PET-OMAD-S (machine-learned potential) run on ZrHf6C3N4 in No. 12, neutral missing C atom (site 1 of 2), 42-atom supercell, referenced to the pure elements finished: formation energy E_f = 1.95 eV
r2SCAN meta-GGA run on In2ZnLa3(10-10) slab in No. 164, 4.7 Å thick finished: specific surface energy = 0.86 J/m²
DFT (PBEsol) run on Co2NiCuAl4 in P4/mmm, neutral Ni-on-Cu antisite, 32-atom cell, from the pure elements finished: formation energy E_f = -0.89 eV
PBEsol+D3(BJ) run on NaGaGeO4 in I-4, Cd substituting for Ga, 1 in 5 finished: theoretical largest gap near EF = 2.819 eV, theoretical E_gap (HOMO-LUMO) = 0.000 eV
r2SCAN meta-GGA run on Ga7P6As in No. 8, Se incorporated on the P sublattice (site 1 of 6), 1 out of 12 finished: length of lattice vector a = 12.88 Å, cell length b = 3.913 Å, cell parameter along the c axis = 11.67 Å, avg. dopant–NN distance (4 neighbors) = 2.544 Å, relative change in mean atomic volume = 1.601 %
r²SCAN+rVV10 run on HgTl2SiSe4 in No. 121 (remark: doubtful: it includes the strain energy of another functional's geometry) finished: enthalpy of formation = -0.47 eV/atom
r²SCAN+SOC run on InPt2Ba in No. 194 (remark: doubtful) finished: average DOS within approximately ±0.4 eV of the Fermi level = 0.385 states/eV per atom
DFT (PBEsol) run on MnCr5 in No. 12 finished: bulk modulus B0 = 287 GPa
mTASK run on Ga12Mg(001) slab in No. 204, 7.7 Å thick finished: workfunction = 3.71 eV
HSE06 hybrid DFT run on Fe3Al (triiron aluminide) in No. 194 finished: average DOS within approximately ±0.2 eV of the Fermi level = 0.379 states/eV per atom, spin polarization near EF = -38.35 %, largest atomic spin magnetic moment = 3.003 Bohr magnetons; vs observed: Fe3Al (phase not stated): ordered moment = 1.5 μB (for Fe, Fe A site, ordered alloy)
r²SCAN+D3(BJ) run on TaS2 in R-3m, O substituting for S, 3.12% O (remark: doubtful: the cells may differ in a second way, such as a distortion that only some of them made, so their differences needn't come from the stated change) finished: length of lattice vector a = 3.351 Å, cell parameter along the c axis = 18.21 Å, relative change in mean atomic volume = -0.362 %
sX-LDA run on B2PSb(11-20) slab in No. 160, 5.2 Å thick finished: workfunction = 5.65 eV
r2SCAN meta-GGA run on CrW3B4(100) slab in No. 44, 7.7 Å thick finished: workfunction = 4.62 eV
r2SCAN meta-GGA run on hexagonal niobium diboride, Br incorporated on the B sublattice, 6.25% Br doping finished: average DOS within approximately ±0.4 eV of the Fermi level = 0.330 states/eV per atom
DFT (PBEsol) run on Co8RhS8 in No. 139, Sn incorporated on the Co sublattice, 1 out of 16 finished: average DOS within approximately ±0.4 eV of the Fermi level = 0.528 states/eV per atom
r²SCAN+D3(BJ) run on Ru8SeCl19Br4 in No. 38 finished: average DOS within approximately ±0.4 eV of the Fermi level = 0.670 states/eV per atom
DFT (PBEsol) run on RuWTaTi in No. 99, Mn incorporated on the Ti sublattice, 1 out of 8 finished: average DOS within approximately ±0.4 eV of the Fermi level = 0.604 states/eV per atom, spin polarization near EF = 6.21 %, total magnetization of the cell = 0.693 Bohr magnetons, largest atomic spin magnetic moment = 1.033 Bohr magnetons
HSE06 hybrid DFT run on Mo2W3Nb(101) slab in No. 123, 12.0 Å thick finished: workfunction = 4.01 eV
r2SCAN meta-GGA run on BiAg14Au in No. 38, neutral missing Ag atom (site 1 of 7), supercell of 32 atoms finished: average DOS within approximately ±0.4 eV of the Fermi level = 0.289 states/eV per atom
DFT-LDA run on HgNaPO4 in No. 63, Ge incorporated on the P sublattice, 1 out of 4 (remark: doubtful: it includes the strain energy of another functional's geometry) finished: energy of substitution = 5.22 eV
r2SCAN meta-GGA run on Ti4SiBi2, (101)-oriented film, slab thickness of about 9 Å, surface indexed in the ordered cell finished: workfunction = 3.74 eV
DFT-LDA run on Sn4Pd in No. 12 finished: average DOS within approximately ±0.4 eV of the Fermi level = 0.455 states/eV per atom
DFT (PBEsol) run on ZnIn2GeO6 in R3, neutral Cu interstitial, 40-atom cell, from the pure elements finished: formation energy E_f = 3.48 eV
HSEsol run on Zn3Ca2 in No. 71 finished: theoretical band gap = 0.00 eV
r2SCAN meta-GGA run on TcCsCl6 in No. 166, Rb incorporated on the Cs sublattice, 1 out of 4 finished: length of lattice vector a = 6.695 Å, cell parameter along the c axis = 18.36 Å, avg. dopant–NN distance (12 neighbors) = 3.759 Å, relative change in mean atomic volume = -0.771 %
r2SCAN meta-GGA run on Pd4La2Sb3As in No. 115 finished: length of lattice vector a = 4.655 Å, cell parameter along the c axis = 10.25 Å
DFT-LDA run on PtHfS4 in No. 12, two-dimensional crystal, layer count 1 finished: E_vac − E_CBM = 5.01 eV
HSE06 hybrid DFT run on AuLaS2 in No. 51, neutral S self-interstitial, supercell of 32 atoms finished: theoretical largest gap near EF = 0.868 eV, theoretical E_gap (HOMO-LUMO) = 0.868 eV
HSE06 hybrid DFT run on Co2BaGe2(100) slab in No. 139, 7.9 Å thick finished: theoretical band gap = 0.00 eV
HSE06 hybrid DFT run on Mg3N2 in Ia-3, Sn substituting for Mg, 1 in 24 finished: length of lattice vector a = 9.984 Å, avg. dopant–NN distance (4 neighbors) = 2.295 Å, relative change in mean atomic volume = 1.961 %
HSE06 hybrid DFT run on ScSbO4 in No. 65 finished: Voigt–Reuss–Hill shear modulus = 102.5 GPa, E_VRH = 261.6 GPa, Voigt-Reuss-Hill Poisson ratio ν_VRH = 0.276, longitudinal sound speed in the polycrystalline material = 7.822 km/s, polycrystalline transverse sound velocity = 4.353 km/s, elastic Debye temperature θD = 634.0 K
HSE06 hybrid DFT run on SrNi4P2 in Cmmm finished: average DOS within approximately ±0.2 eV of the Fermi level = 0.489 states/eV per atom